First-principles data

With DFT (r2SCAN), we obtain for orthorhombic Si<sub>3</sub>Ta<sub>2</sub>V<sub>3</sub>(101) in Ibam a γ<sub>surf</sub> of 2.50 J/m². With DFT (PBEsol), we obtain for CrB-type SiZr(010) a γ<sub>surf</sub> of 2.25 J/m². With DFT (r2SCAN), we obtain for orthorhombic InIrZn(102) in Pnma a γ<sub>surf</sub> of 1.24 J/m². With DFT (LDA), we obtain for the (11-26) surface of Hf3Zr5N8 in R-3m a γ<sub>surf</sub> of 2.61 J/m². Calculations on half-Heusler RuSbZr(111) with DFT (PBEsol) yield a γ<sub>surf</sub> of 1.50 J/m². Calculations on monoclinic Ga<sub>3</sub>PdZr<sub>2</sub>(010) in Cm with DFT (r2SCAN) yield a γ<sub>surf</sub> of 1.67 J/m². With RPBE, we obtain for the (111) surface of Pd2AuBi in Fm-3m a γ<sub>surf</sub> of 0.62 J/m². Calculations on orthorhombic BaMn<sub>2</sub>O<sub>4</sub>(130) in Pbcm with r2SCAN+rVV10 yield a γ<sub>surf</sub> of 0.83 J/m². Calculations on orthorhombic Al<sub>5</sub>CuRh<sub>6</sub>(132) in Cmmm with DFT (r2SCAN) yield a γ<sub>surf</sub> of 2.21 J/m². With DFT (r2SCAN), we obtain for orthorhombic Cs<sub>2</sub>O<sub>4</sub>Ru(001) in Pnma a γ<sub>surf</sub> of 0.20 J/m². With r2SCAN+rVV10, we obtain for tetragonal Ag<sub>3</sub>BiSe<sub>4</sub>(312) in I-42m a γ<sub>surf</sub> of 0.33 J/m². Calculations on orthorhombic GaGeZr(010) in Cmcm with DFT (r2SCAN) yield a γ<sub>surf</sub> of 1.13 J/m². Calculations on the (010) surface of Mg2Rh3Ga in Cmmm with DFT (r2SCAN) yield a γ<sub>surf</sub> of 1.72 J/m². With DFT (r2SCAN), we obtain for tetragonal Ag<sub>4</sub>InLi<sub>4</sub>(112) in I4/mmm a γ<sub>surf</sub> of 0.78 J/m². Calculations on orthorhombic NNb<sub>3</sub>(102) in Pnma with DFT (r2SCAN) yield a γ<sub>surf</sub> of 2.44 J/m². Calculations on trigonal AuIn<sub>2</sub>Ni(11-20) in P-3m1 (NSP calculation) with RPBE yield a γ<sub>surf</sub> of 0.64 J/m². With DFT (r2SCAN), we obtain for hexagonal LaMg<sub>2</sub>P<sub>3</sub>Zn(21-30) in P6<sub>3</sub>/mmc a γ<sub>surf</sub> of 0.84 J/m². With DFT (r2SCAN), we obtain for hexagonal C<sub>3</sub>GaNb<sub>4</sub>(10-11) in P6<sub>3</sub>/mmc a γ<sub>surf</sub> of 2.31 J/m². With DFT (r2SCAN), we obtain for monoclinic AlCoGe(100) in P2<sub>1</sub>/m (NSP calculation) a γ<sub>surf</sub> of 0.91 J/m². With r2SCAN+rVV10, we obtain for the (321) surface of ThBi in Pm-3m a γ<sub>surf</sub> of 0.93 J/m². Calculations on tetragonal BrGaO<sub>3</sub>Sr<sub>2</sub>(001) in P4/nmm with DFT (r2SCAN) yield a γ<sub>surf</sub> of 0.04 J/m². Calculations on orthorhombic Au<sub>5</sub>Nd<sub>2</sub>Zn<sub>5</sub>(012) in Pmmm with DFT (r2SCAN) yield a γ<sub>surf</sub> of 1.12 J/m². Calculations on orthorhombic ordered Ta<sub>0.1875</sub>Nb<sub>0.8125</sub>(013) in Amm2 with DFT (r2SCAN) yield a γ<sub>surf</sub> of 2.44 J/m². Calculations on monoclinic CuGeP<sub>3</sub>Si(100) in Cm with DFT (PBEsol) yield a γ<sub>surf</sub> of 0.99 J/m².